First-principles data

| formula | case | functional | remark | result |
|---|---|---|---|---|
| a-HfO2 with an OH site density of 6.7 sites/nm² | reaction C3H9OSi* + H* → C3H10OSi at a full inhibitor layer of methoxytrimethylsilane (bound by SiMe3(OMe) + H* → SiC3H9* + CH4O; 2.5 per nm²), lateral cell area: 1.19 nm² | transition-state theory on ωB97M-V//r2SCAN+rVV10 | r2SCAN+rVV10 missed its lab check on layers' densities and losses; one patch of a glass that a learned potential made | log10 of the net rate per site in s⁻¹, ignoring competing reactions (150 °C) -8.8; log10 of the net rate per site in s⁻¹, ignoring competing reactions (250 °C) -3.6; log10 of the net rate per site in s⁻¹, ignoring competing reactions (350 °C) -0.2; log10 of the net rate per site in s⁻¹, ignoring competing reactions (450 °C) 2.3 |
| clean (100)-oriented TiN surface | reaction [C6H5N]H* + Mo(NtBu)2(NMe2)2 → [C6H5N]Mo(NtBu)2(NMe2)* + HNMe2 (Mo(NtBu)2(NMe2)2 = bis(tert-butylimido)bis(dimethylamido)molybdenum) at a full inhibitor layer of aniline (bound by aniline → C6H6N* + ½ H2; 4.5 per nm²), less one molecule per cell,, 10 Pa gas pressure, 1.78 nm² cell | transition-state theory on rev-vdW-DF2//r2SCAN+rVV10 | not checked against measurements; an unconfirmed saddle; with estimated vibrations | log10 of the net rate per site in s⁻¹, ignoring competing reactions (150 °C) -23.8; log10 of the net rate per site in s⁻¹, ignoring competing reactions (250 °C) -19.8; log10 of the net rate per site in s⁻¹, ignoring competing reactions (350 °C) -17.1 |
| amorphous Al2O3 with 7.2 OH per nm² | reaction O-H* + MoO2Cl2 → O-MoO2Cl* + HCl at a full inhibitor layer of (diethylamino)trimethylsilane (bound by SiMe3(NEt2) + H* → SiC3H9* + C4H11N; 2.7 per nm²), 1.11 nm² cell, gas at 10 Pa | transition-state theory on rev-vdW-DF2//r2SCAN+rVV10 | not checked against measurements; one patch of a glass that a learned potential made; the slab has a lower form; with estimated vibrations | log10 of the net rate per site in s⁻¹, ignoring competing reactions (250 °C) -4.2; log10 of the net rate per site in s⁻¹, ignoring competing reactions (400 °C) -3.6; log10 of the net rate per site in s⁻¹, ignoring competing reactions (550 °C) -3.1 |
| a-SiO2 with an OH site density of 4.1 sites/nm² | reaction O-H* + MoO2Cl2 → O-MoO2Cl* + HCl at a full inhibitor layer of (diethylamino)trimethylsilane (bound by SiMe3(NEt2) + H* → SiC3H9* + C4H11N; 2.8 per nm²), 10 Pa gas pressure, 1.45 nm² cell | transition-state theory on ωB97M-V//r2SCAN+rVV10 | not checked against measurements; one patch of a glass that a learned potential made; the slab has a lower form; with estimated vibrations | log10 of the net rate per site in s⁻¹, ignoring competing reactions (250 °C) -7.4; log10 of the net rate per site in s⁻¹, ignoring competing reactions (400 °C) -6.0; log10 of the net rate per site in s⁻¹, ignoring competing reactions (550 °C) -5.1 |
| bare W(110) slab | reaction Hf(NMe2)4 → C8H23HfN4* + H* (by C-H scission; Hf(NMe2)4 = tetrakis(dimethylamido)hafnium) at a full inhibitor layer of butanethiol (bound by BuSH → C4H9* + S* + ½ H2; 2.7 per nm²), 10 Pa gas pressure, 1.48 nm² cell | transition-state theory on rev-vdW-DF2//r2SCAN+rVV10 | not checked against measurements; assumes that the H is carried off; with estimated vibrations | log10 of the net rate per site in s⁻¹, ignoring competing reactions (150 °C) -6.2; log10 of the net rate per site in s⁻¹, ignoring competing reactions (250 °C) -6.3; log10 of the net rate per site in s⁻¹, ignoring competing reactions (350 °C) -6.3 |
| a-Si3N4 surface bearing 4.3 NH2 groups and 4.3 NH groups per nm² | reaction N-[C4H8O]* + HfCp2Me2 → N-Hf(C5H5)2Me* + [C4H8O]Me* (HfCp2Me2 = bis(cyclopentadienyl)dimethylhafnium) at a full inhibitor layer of butanal (bound by butanal → C4H8O*; 0.9 per nm²), 10 Pa gas pressure, 1.16 nm² cell | transition-state theory on optB88-vdW//r2SCAN+rVV10 | not checked against measurements; a structure isn't fully relaxed; from a constrained structure, not a true saddle; its edge-sharing tetrahedra may be unusually reactive; one patch of a glass that a learned potential made; the final products' energy is unknown; the slab has a lower form; with estimated vibrations | log10 of the net rate per site in s⁻¹, ignoring competing reactions (150 °C) -44.1; log10 of the net rate per site in s⁻¹, ignoring competing reactions (250 °C) -36.2; log10 of the net rate per site in s⁻¹, ignoring competing reactions (350 °C) -30.9 |
| bare Mo(110) | reaction tBuCOOH → C5H9O2* + H* (by C-H scission; tBuCOOH = pivalic acid), 1.12 nm² cell, gas at 10 Pa | transition-state theory on optB88-vdW//r2SCAN+rVV10 | r2SCAN+rVV10 missed its lab check on sticking probabilities; assumes that the H is carried off; with estimated vibrations | log10 of the net rate per site in s⁻¹, ignoring competing reactions (150 °C) 3.3; log10 of the net rate per site in s⁻¹, ignoring competing reactions (250 °C) 4.3; log10 of the net rate per site in s⁻¹, ignoring competing reactions (350 °C) 4.3; log10 of the net rate per site in s⁻¹, ignoring competing reactions (450 °C) 4.3 |
| bare Ru(0001) slab | reaction AlMe3 → AlMe2* + Me* (AlMe3 = trimethylaluminium) at a full inhibitor layer of aniline (bound by aniline → C6H6N* + ½ H2; 1.9 per nm²), 10 Pa gas pressure, 1.57 nm² cell | transition-state theory on optB88-vdW//r2SCAN+rVV10 | not checked against measurements; the product can fall back, so it assumes a further step that takes 1 s; with estimated vibrations | log10 of the net rate per site in s⁻¹, ignoring competing reactions (150 °C) 2.2; log10 of the net rate per site in s⁻¹, ignoring competing reactions (250 °C) -1.0; log10 of the net rate per site in s⁻¹, ignoring competing reactions (350 °C) -3.1 |
| NH2/H-terminated Si(100)-(2×1) (one of each per dimer, all NH2 on the same side of the dimer row) | reaction NH2* + aniline → NHPh* + NH3, 10 Pa gas pressure, 1.18 nm² cell | transition-state theory on rev-vdW-DF2//r2SCAN+rVV10 | this method missed its lab check on sticking probabilities; with estimated vibrations | log10 of the net rate per site in s⁻¹, ignoring competing reactions (150 °C) -9.9; log10 of the net rate per site in s⁻¹, ignoring competing reactions (250 °C) -8.2; log10 of the net rate per site in s⁻¹, ignoring competing reactions (350 °C) -7.1; log10 of the net rate per site in s⁻¹, ignoring competing reactions (450 °C) -6.3 |
| amorphous TiO2 with 4.1 OH per nm² | reaction O-[C3H9Si]* + MoCl5 → O-MoCl4* + [C3H9Si]Cl at a full inhibitor layer of (dimethylamino)trimethylsilane (bound by SiMe3(NMe2) + H* → SiC3H9* + C2H7N; 3.4 per nm²), 1.46 nm² cell, gas at 10 Pa | transition-state theory on r2SCAN+rVV10 | not checked against measurements; a surface atom is drawn up, over an unknown barrier; an unconfirmed saddle; one patch of a glass that a learned potential made; other bonds change too; with estimated vibrations | log10 of the net rate per site in s⁻¹, ignoring competing reactions (250 °C) -5.0; log10 of the net rate per site in s⁻¹, ignoring competing reactions (400 °C) -4.2; log10 of the net rate per site in s⁻¹, ignoring competing reactions (550 °C) -3.6 |
| 2×1 reconstruction of the Si0.5Ge0.5 (100) surface terminated with one hydrogen per dimerized atom | reaction Ge-H* + Ge2H6 → Ge-GeH2(GeH3)* + H2, 10 Pa gas pressure, 1.22 nm² cell | transition-state theory on rev-vdW-DF2//r2SCAN+rVV10 | this method missed its lab check on sticking probabilities; a lower path may exist; one random arrangement of the alloy | log10 of the net rate per site in s⁻¹, ignoring competing reactions (150 °C) -16.4; log10 of the net rate per site in s⁻¹, ignoring competing reactions (250 °C) -13.2; log10 of the net rate per site in s⁻¹, ignoring competing reactions (350 °C) -11.0; log10 of the net rate per site in s⁻¹, ignoring competing reactions (450 °C) -9.3 |
| Cu2O(100) with bridging OH at an areal density of 5.6/nm², standing in for copper's native oxide | reaction C4H9S* + H2O → BuSH + OH* at a full inhibitor layer of butanethiol (bound by BuSH + OH* → C4H9S* + H2O; 5.6 per nm²), 10 Pa gas pressure, 1.43 nm² cell | transition-state theory on optB88-vdW//r2SCAN+rVV10 | r2SCAN+rVV10 missed its lab check on layers' densities and losses | log10 of the net rate per site in s⁻¹, ignoring competing reactions (150 °C) -21.2; log10 of the net rate per site in s⁻¹, ignoring competing reactions (250 °C) -16.9; log10 of the net rate per site in s⁻¹, ignoring competing reactions (350 °C) -14.0; log10 of the net rate per site in s⁻¹, ignoring competing reactions (450 °C) -11.9 |
| bare Cu(110) | reaction aniline → C6H6N* + H* (by C-H scission), 1.08 nm² cell, gas at 10 Pa | transition-state theory on rev-vdW-DF2//r2SCAN+rVV10 | this method missed its lab check on sticking probabilities; assumes that the H is carried off; with estimated vibrations | log10 of the net rate per site in s⁻¹, ignoring competing reactions (150 °C) -1.1; log10 of the net rate per site in s⁻¹, ignoring competing reactions (250 °C) -0.8; log10 of the net rate per site in s⁻¹, ignoring competing reactions (350 °C) -0.8; log10 of the net rate per site in s⁻¹, ignoring competing reactions (450 °C) -0.8 |
| a-Ta2O5 with an OH site density of 4.7 sites/nm² | reaction [C4H9S]* + HfCl4 → Cl* + [C4H9S]HfCl3* at a full inhibitor layer of butanethiol (bound by BuSH + OH* → C4H9S* + H2O; 3.1 per nm²), less one molecule per cell,, 10 Pa gas pressure, 1.27 nm² cell | transition-state theory on optB88-vdW//r2SCAN+rVV10 | not checked against measurements; an unconfirmed saddle; one patch of a glass that a learned potential made; the product can fall back, so it assumes a further step that takes 1 s; the slab has a lower form; with estimated vibrations | log10 of the net rate per site in s⁻¹, ignoring competing reactions (150 °C) -0.4; log10 of the net rate per site in s⁻¹, ignoring competing reactions (250 °C) -0.3; log10 of the net rate per site in s⁻¹, ignoring competing reactions (350 °C) -0.3 |
| hydroxylated monoclinic ZrO2(-111), with 4.5 bridging OH per nm² | reaction O-H* + Ru(tmm)(CO)3 → O-Ru(CO)3(tmm·H)* (Ru(tmm)(CO)3 = tricarbonyl(trimethylenemethane)ruthenium) at a full inhibitor layer of aniline (bound by aniline + OH* → C6H6N* + H2O; 2.3 per nm²), less one molecule per cell,, 1.33 nm² cell, gas at 10 Pa | transition-state theory on ωB97M-V//r2SCAN+rVV10 | not checked against measurements; other bonds change too; the product can fall back, so it assumes a further step that takes 1 s; with estimated vibrations | log10 of the net rate per site in s⁻¹, ignoring competing reactions (150 °C) -11.8; log10 of the net rate per site in s⁻¹, ignoring competing reactions (250 °C) -12.0; log10 of the net rate per site in s⁻¹, ignoring competing reactions (350 °C) -12.3 |
| amorphous RuO2 film on Ru(0001) bearing 3.8 OH/nm² (model of the native oxide on Ru) | reaction Ru(tmm)(CO)3 → Ru(tmm)(CO)2* + CO (Ru(tmm)(CO)3 = tricarbonyl(trimethylenemethane)ruthenium) at a full inhibitor layer of (dimethylamino)trimethylsilane (bound by SiMe3(NMe2) + H* → SiC3H9* + C2H7N; 2.5 per nm²), 10 Pa gas pressure, 1.57 nm² cell | transition-state theory on r2SCAN+rVV10 | not checked against measurements; a surface atom is drawn up, over an unknown barrier; from a constrained structure, not a true saddle; one patch of a glass that a learned potential made; the true top may be higher; with estimated vibrations | log10 of the net rate per site in s⁻¹, ignoring competing reactions (150 °C) -20.1; log10 of the net rate per site in s⁻¹, ignoring competing reactions (250 °C) -16.5; log10 of the net rate per site in s⁻¹, ignoring competing reactions (350 °C) -14.0 |
| AlN(0001) with three NH2 and one NH3 per four surface Al atoms | reaction N-H* + HfCp(OMe)3 → N-Hf(C5H5)(OMe)2* + MeOH (HfCp(OMe)3 = (cyclopentadienyl)trimethoxohafnium), 10 Pa gas pressure, 1.00 nm² cell | transition-state theory on r2SCAN+rVV10 | this method missed its lab check on sticking probabilities; a lower path may exist; the polar slab has an unscreened field | log10 of the net rate per site in s⁻¹, ignoring competing reactions (150 °C) -11.1; log10 of the net rate per site in s⁻¹, ignoring competing reactions (250 °C) -10.0; log10 of the net rate per site in s⁻¹, ignoring competing reactions (350 °C) -9.2; log10 of the net rate per site in s⁻¹, ignoring competing reactions (450 °C) -8.7 |
| fully OH-covered 4H-SiC(0001) with one OH on each top Si site | reaction O-H* + MoOCl4 → O-MoOCl3* + HCl, 10 Pa gas pressure, 0.98 nm² cell | transition-state theory on rev-vdW-DF2//r2SCAN+rVV10 | this method missed its lab check on sticking probabilities; a higher saddle may lie on the way; an electron probably moves on adsorption; on the hexagonally stacked one of this polytype's two terraces | log10 of the net rate per site in s⁻¹, ignoring competing reactions (150 °C) -9.5; log10 of the net rate per site in s⁻¹, ignoring competing reactions (250 °C) -8.0; log10 of the net rate per site in s⁻¹, ignoring competing reactions (350 °C) -6.9; log10 of the net rate per site in s⁻¹, ignoring competing reactions (450 °C) -6.2 |